Computed values

crystal  symmetry  system  theory  remark  result
tetragonal Fe7Pd9  I4/mmm, tetragonal  biaxially strained by +1% in the (110) plane  SevenNet-l3i5 (machine-learned potential)  not the ground state; doubtful: it relaxed to a cell whose proportions differ from the given one's by over 8%  E_strain 2.773 meV per atom; mean in-plane normal stress in the tension-positive convention 3.174 GPa
Ir2RhTe8  P-1  -  vdW-DF2  -  electronic density of states near the Fermi level (within about 0.4 eV) 0.407 states/eV per atom